First-principles data

vapor-phase SiF2 insertion into a bond of HfF4 producing Hf(SiF3)F3 by ωB97X-D3(BJ) (remark: a species has a lower isomer) → r_Hf–F (broken bond, product geometry) 3.65 angstrom, Mayer bond order between the formerly bonded Hf and F atoms in the product 0.02, r_Hf–Si (new bond, product geometry) 2.73 angstrom, Mayer bond order of the product's new hafnium–silicon bond 0.92, r_Si–F (new bond, product geometry) 1.60 angstrom, Mayer bond order of the product's new silicon–fluorine bond 1.14